Calculated properties

compound & case & functional & remark & log10 of the uptake rate on TiSi2(001) over that on SiO2 (250 °C) & log10 of the uptake rate on TiSi2(001) over that on SiO2 (350 °C) \\
\hline
bare C54-TiSi2(001) versus amorphous SiO2 with 4.1 OH per nm² & initial uptake of bis(acetylacetonato)dicarbonylruthenium with no inhibitor, precursor at 10 Pa & transition-state theory on optB88-vdW//r2SCAN+rVV10 (no better than guessing on published processes) & r2SCAN+rVV10 missed its lab check on sticking probabilities; first steps on ideal surfaces, not a film's selectivity; one patch of a glass that a learned potential made; the slab has a lower form; this approach missed its lab check on selectivity; uptake on SiO2 is rough; uptake on TiSi2(001) may be too high & 9.8 & 8.8 \\